Crystal & Symmetry & Functional & Result \\
\hline
InNZr$_2$ & R3m & MACE-MPA-0 (machine-learned potential) & elastic stiffness coefficient c$_{44}$ 64.53 GPa; polycrystalline Poisson's ratio ν (Hill average) 0.299; longitudinal acoustic velocity (polycrystalline average) 5.625 km s⁻¹; polycrystalline shear wave velocity 3.012 km s⁻¹; Debye temperature from elastic constants 385.6 K \\
Ga$_5$InSb$_6$ & R3 & PET-OMAD-S (machine-learned potential) & elastic stiffness coefficient c$_{44}$ 20.99 GPa; polycrystalline Poisson's ratio ν (Hill average) 0.278; Vickers hardness predicted by an empirical model 3.701 GPa; longitudinal acoustic velocity (polycrystalline average) 3.771 km s⁻¹; polycrystalline shear wave velocity 2.091 km s⁻¹; Debye temperature from elastic constants 224.5 K \\
MgBiO3 & R-3 & MACE-MPA-0 (machine-learned potential) & elastic stiffness coefficient c$_{44}$ 57.52 GPa; polycrystalline Poisson's ratio ν (Hill average) 0.293; longitudinal acoustic velocity (polycrystalline average) 5.563 km s⁻¹; polycrystalline shear wave velocity 3.012 km s⁻¹; Debye temperature from elastic constants 415.9 K \\
K$_2$O$_4$W & Fd$\bar{3}$m & DFT (PBEsol) & elastic stiffness coefficient c$_{44}$ 16.25 GPa; polycrystalline Poisson's ratio ν (Hill average) 0.288; longitudinal acoustic velocity (polycrystalline average) 4.024 km s⁻¹; polycrystalline shear wave velocity 2.194 km s⁻¹; Debye temperature from elastic constants 280.7 K \\
BiRbSeTe & R3m & MACE-MPA-0 (machine-learned potential) & elastic stiffness coefficient c$_{44}$ 12.16 GPa; polycrystalline Poisson's ratio ν (Hill average) 0.257; longitudinal acoustic velocity (polycrystalline average) 2.633 km s⁻¹; polycrystalline shear wave velocity 1.506 km s⁻¹; Debye temperature from elastic constants 149.9 K \\
Cd$_4$S$_7$SeZn$_4$ & P3m1 & PET-OMat-S (machine-learned potential) & elastic stiffness coefficient c$_{44}$ 18.83 GPa; polycrystalline Poisson's ratio ν (Hill average) 0.327; longitudinal acoustic velocity (polycrystalline average) 4.396 km s⁻¹; polycrystalline shear wave velocity 2.227 km s⁻¹; Debye temperature from elastic constants 259.5 K \\
Al$_4$Ge$_2$LaPd & R$\bar{3}$m & SevenNet-l3i5 (machine-learned potential) & elastic stiffness coefficient c$_{44}$ 23.08 GPa; polycrystalline Poisson's ratio ν (Hill average) 0.374; longitudinal acoustic velocity (polycrystalline average) 4.943 km s⁻¹; polycrystalline shear wave velocity 2.219 km s⁻¹; Debye temperature from elastic constants 270.9 K \\
TaNbW2 & Fm-3m & DFT (PBEsol) & elastic stiffness coefficient c$_{44}$ 75.17 GPa; free-carrier plasma energy averaged over all directions 8.206 eV; direction-averaged ρλ 6.717 10⁻¹⁶ Ω m²; polycrystalline Poisson's ratio ν (Hill average) 0.348; longitudinal acoustic velocity (polycrystalline average) 4.819 km s⁻¹; polycrystalline shear wave velocity 2.324 km s⁻¹ \\